First-principles data

Q: What does r²SCAN give for a substitutionally disordered alloy of Ti0.75Zr0.25B2 in P6/mmm, No. 191?
A: The formation energy is -1.07 eV per atom.

Q: What does r²SCAN+U give for Sr3NiInO6 in C2/c, No. 15?
A: The formation energy is -2.41 eV per atom.

Task: estimate the r²SCAN result for SrP3 in C2/m, No. 12.
Answer: formation energy -0.78 eV per atom

Q: What does r²SCAN+rVV10 give for Ba6Se5S in C2/m?
A: The formation energy is -2.40 eV per atom.

Task: estimate the r²SCAN result for Gd2Ge2O7 in C2/m, No. 12.
Answer: formation energy -2.76 eV per atom

Q: What does r²SCAN+rVV10 give for NiS2 in P2_1/c, No. 14?
A: The formation energy is -0.35 eV per atom.
When NiS2 (Pa-3) is measured, the formation enthalpy is -133.89 kJ/mol (298 K).

Task: estimate the r²SCAN+rVV10 result for BiInTe2 in R-3m.
Answer: formation energy -0.29 eV per atom

Task: estimate the r²SCAN+U result for a random alloy of LaTi0.25Sc0.75O3 in Pnma.
Answer: formation energy -3.83 eV per atom

Task: estimate the r²SCAN+U result for a random alloy of CaFe0.5Mg0.5Si2O6 in C2/c.
Answer: formation energy -3.11 eV per atom

Task: estimate the r²SCAN result for Ca3BiO6 in R-3, No. 148.
Answer: formation energy -2.25 eV per atom

Task: estimate the r²SCAN+rVV10 result for a random alloy of Pb0.933Cd0.067S in Fm-3m.
Answer: formation energy -0.67 eV per atom

Task: estimate the r²SCAN result for Ba4Ta2O9 in P6_3/m, No. 176.
Answer: formation energy -3.23 eV per atom

Q: What does r²SCAN give for a random alloy of La1.75Gd0.25O3 in Ia-3?
A: The formation energy is -3.68 eV per atom.

Task: estimate the r²SCAN+rVV10 result for BaSrIrGe in R3m, No. 160.
Answer: formation energy -0.50 eV per atom

Task: estimate the r²SCAN+rVV10 result for BaIr in R-3m, No. 166.
Answer: formation energy -0.25 eV per atom

Q: What does r²SCAN give for a substitutionally disordered alloy of Ca0.746La0.254 in Fm-3m, No. 225?
A: The formation energy is 0.06 eV per atom.

Task: estimate the r²SCAN result for a random alloy of Sr0.476Ba0.524TiO3 in Pm-3m (remark: The cell didn't keep the structure that is given, since the atoms of one kind of site moved 0.11 Å together, so its values are those of a distorted form).
Answer: formation energy -3.42 eV per atom

Task: estimate the r²SCAN+rVV10 result for Sr2IrCu in R3m, No. 160.
Answer: formation energy -0.16 eV per atom

Task: estimate the r²SCAN+rVV10 result for Cs2Ac2ZrSe6 in C2/m.
Answer: formation energy -1.92 eV per atom

Q: What does r²SCAN+rVV10 give for Sb2AsS2 in C2/m, No. 12?
A: The formation energy is -0.22 eV per atom.

Task: estimate the r²SCAN+rVV10 result for BiInSe3 in Pnma, No. 62.
Answer: formation energy -0.56 eV per atom

Task: estimate the r²SCAN+rVV10 result for a substitutionally disordered alloy of ZnTe0.889S0.111 in F-43m, No. 216.
Answer: formation energy -0.56 eV per atom

Q: What does r²SCAN give for a random alloy of ZnSn0.875Si0.125P2 in I-42d?
A: The formation energy is -0.28 eV per atom.

Task: estimate the r²SCAN result for a substitutionally disordered alloy of Ag0.5Cu1.5CdSiS4 in Pmn2_1, No. 31.
Answer: formation energy -0.62 eV per atom

Q: What does r²SCAN+rVV10 give for a random alloy of CdSe0.629S0.371 in F-43m?
A: The formation energy is -0.74 eV per atom.

Q: What does r²SCAN give for a substitutionally disordered alloy of Sr4Hf0.714Ti2.286O10 in I4/mmm, No. 139?
A: The formation energy is -3.44 eV per atom.

Task: estimate the r²SCAN result for BaY2Si2O7F2 in P-1, No. 2.
Answer: formation energy -3.66 eV per atom

Q: What does r²SCAN give for SrSi2O5 in Cmce?
A: The formation energy is -3.06 eV per atom.

Q: What does r²SCAN give for a substitutionally disordered alloy of Cu0.125Ag0.875GaSe2 in I-42d, No. 122?
A: The formation energy is -0.54 eV per atom.

Q: What does r²SCAN give for a substitutionally disordered alloy of In0.5Al1.5O3 in R-3c, No. 167?
A: The formation energy is -2.85 eV per atom.

Q: What does r²SCAN give for La3Au4Ge4 in Immm?
A: The formation energy is -0.79 eV per atom.

Task: estimate the r²SCAN result for a substitutionally disordered alloy of Cu2ZnSn0.625Ge0.375S4 in Pmn2_1, No. 31.
Answer: formation energy -0.56 eV per atom